DFT results

compound; system; functional; remark; E_ads − E_ads(clean surface), positive if weaker [eV]
MoBr4 adsorbed on Mo(110) with an Br precoverage of 5.3 nm⁻²; slab cell with a surface area of 1.12 nm²; r2SCAN+rVV10//rev-vdW-DF2; "the same calculation in rev-vdW-DF2 missed its lab check on clean surfaces; it may split as it lands; an adsorbed state may be short-lived"; 2.79
H2O adsorbed on Ru(10-15) precovered with 1.8 acac per nm²; 1.69 nm² cell, acac: acetylacetonate; rev-vdW-DF2; "this method missed its lab check on clean surfaces; the clean surface's cell may differ in width"; -0.34